Simulation summary

Calculations on MgGaRhO4 (space group Imma, No. 74) with r²SCAN yield an effective electron mass in the a direction of 0.52 mₑ, a me*[001] of 0.55 mₑ and an electron m* (∥ b) of 0.61 mₑ.

With r²SCAN, we obtain for Cu2IrS4 (space group Imma, No. 74) a 3d-projected electron count per Cu site in the occupied bands of 9.5, a Cu 3d-band center vs. EF (occupied states) of -2.99 eV, a 5d-projected electron count per Ir site in the occupied bands of 7.4, an Ir 5d-band center vs. EF (occupied states) of -3.29 eV, a 3p-projected electron count per S site in the occupied bands of 4.6 and a S 3p-band center vs. EF (occupied states) of -3.90 eV.

Calculations on Cs2Mg2Po3 (space group C2/m, No. 12) with r2SCAN shifted to the HSE06 gap with spin–orbit coupling yield a long-wavelength refractive index of 2.39, an electronic dielectric constant of 5.71, a refractive index n (λ = 589 nm) of 2.65, a Δn (long-wavelength limit) of 0.049, a birefringence Δn at 589 nm of 0.129 and a direct absorption edge (α = 1 μm⁻¹) of 1.44 eV.

With r²SCAN, we obtain for AgZn2WO6 (space group P1, No. 1) a 2p-projected electron count per O site in the occupied bands of 5.0 and a normalized first moment of the occupied O 2p projected density of states about the VBM of -3.43 eV.

Calculations on Mn2MoGa (space group P4/mmm, No. 123) with r²SCAN yield a real permittivity ε′ at 633 nm of 13 and an ε″(633 nm) of 17.

With r²SCAN, we obtain for PtAsO4 (space group I4_1md, No. 109) a free-carrier plasma energy without interband screening of 2.95 eV, a lowest bare plasma energy over all polarisations of 1.09 eV, a solar-weighted absorptance of an optically thick sample of 61 %, a luminous transmittance T_lum for a 10 nm thin film of 56 %, a spectral width of the hyperbolic regime of 0.03 eV and an average imaginary part of the interband relative permittivity (800–2500 nm) of 13.

Calculations on CoNi4Pt3 (space group C2/m, No. 12) with r²SCAN yield a magnetization M of 0.8 μB per atom.

Calculations on Sr3AgIn (space group Cmcm, No. 63) with r²SCAN yield an imaginary part of the interband dielectric function at 3 eV of 5.1 and an imaginary part of the interband dielectric function at 5 eV of 3.6.

Calculations on Y2Ru3IrGe4 (space group P-4m2, No. 115) with r²SCAN yield a principal EFG component Vzz at the Y site of -7.90 ×10²¹ V/m² and an yttrium electric field gradient (EFG) asymmetry parameter of 0.02.

With r²SCAN, we obtain for LaRhSn5 (space group P4/mmm, No. 123) a 5d-projected electron count per La site in the occupied bands of 2.3, a La 5d-band center vs. EF (occupied states) of -3.46 eV, a 4f-projected electron count per La site in the occupied bands of 0.3, a La 4f-band center vs. EF (occupied states) of -1.40 eV, a 4d-projected electron count per Rh site in the occupied bands of 8.5 and a Rh 4d-band center vs. EF (occupied states) of -3.01 eV.

Calculations on Ca2Y3NpN6 (space group C2/m, No. 12) with r2SCAN shifted to the HSE06 gap yield a long-wavelength refractive index of 2.62, an electronic dielectric constant of 6.87, a refractive index n (λ = 589 nm) of 3.07, a Δn (long-wavelength limit) of 0.060, a birefringence Δn at 589 nm of 0.332 and a direct absorption edge (α = 1 μm⁻¹) of 2.09 eV.

Calculations on TiCl3 (space group C2/c, No. 15) with HSE yield a max abs(m) in Ti atomic spheres of 0.82 Bohr magnetons.

Calculations on Sc6N2S (space group C2/m, No. 12) with r²SCAN yield a ΔEf of -1.3 eV per atom.

Calculations on PbS (space group Pnma) with r2SCAN+rVV10 yield a hole DOS effective mass of 0.73 mₑ, a 300 K effective density of valence-band states NV of 1.6e+19 cm^-3 and a splitting of the top two valence bands of 0.12 eV.

Calculations on MgPSe2S (space group C2/m, No. 12) with r2SCAN+rVV10 yield a 3p-projected electron count per P site in the occupied bands of 3.0, a 4p-projected electron count per Se site in the occupied bands of 4.7, a normalized first moment of the occupied Se 4p projected density of states about the VBM of -2.09 eV, a 3p-projected electron count per S site in the occupied bands of 4.8 and a normalized first moment of the occupied S 3p projected density of states about the VBM of -2.69 eV.

With r2SCAN+rVV10, we obtain for La4SbSe3 (space group I4/mmm) (remark: metallic, and in good metals electrons carry most of the heat) a ratio of bulk modulus to shear modulus of 1.93, a P-wave velocity VP of 4.31 km/s, a transverse sound velocity of 2.39 km/s, a vm of 2.66 km/s, a θD of 255 K and a κ_min of 0.53 W m-1 K-1.

Calculations on Cs2Li2TiTe4 (space group C222, No. 21) with r2SCAN+rVV10 yield a theoretical Eg of 1.4 eV.

With r²SCAN, we obtain for ScNi2B2 (space group I4/mmm, No. 139) an average partial charge on scandium by Bader partitioning of 1.67 e, an average partial charge on nickel by Bader partitioning of -0.22 e and an average partial charge on boron by Bader partitioning of -0.62 e.

Calculations on Ru2ZrIn (space group Fm-3m) with r²SCAN yield a 4d-projected electron count per Ru site in the occupied bands of 7.4, a Ru 4d-band center vs. EF (occupied states) of -1.69 eV, a 4d-projected electron count per Zr site in the occupied bands of 2.9, a Zr 4d-band center vs. EF (occupied states) of -2.20 eV, a 5s-projected electron count per In site in the occupied bands of 1.1 and an In 5s-band center vs. EF (occupied states) of -6.16 eV.

Calculations on BaGeS3 (space group P2_1/c, No. 14) with r2SCAN+rVV10 yield an average partial charge on barium by Bader partitioning of 1.55 e, an average partial charge on germanium by Bader partitioning of 1.39 e and an average partial charge on sulfur by Bader partitioning of -0.98 e.

Calculations on C6H6N4O4 (space group P-1, No. 2) with r2SCAN+rVV10 yield an electron DOS effective mass of 7.4 mₑ, an effective DOS Nc (T = 300 K) of 5.1e+20 cm^-3, an energy separation to the next conduction band of 0.13 eV, a hole effective mass of 5.3 mₑ, a hole DOS effective mass of 7.5 mₑ and a 300 K effective density of valence-band states NV of 5.2e+20 cm^-3.

Calculations on Y2PdAl3 (space group P6_3/mmc, No. 194) with r²SCAN yield a volume-normalized absorption cross section of a small nanosphere in water (400–700 nm) of 19 μm²/μm³ and a volume-normalized absorption cross section of a small nanosphere in water (700–1350 nm) of 6.8 μm²/μm³.

Calculations on C12H6N4 (space group P-1, No. 2) with r2SCAN+rVV10 yield an effective electron mass at 17° to the [10−1] direction of 2.5 mₑ, an effective electron mass at 22° to the [1−10] direction of 4.0 mₑ and an effective electron mass at 33° to the [111] direction of 5.6 mₑ.

With r2SCAN+rVV10, we obtain for La2PS (space group P4/mmm, No. 123) a C11 of 143 GPa, a C12 of 78.6 GPa, a C13 of 26.5 GPa, a C33 of 202 GPa, a C44 of 32.5 GPa and a C66 of 84.4 GPa.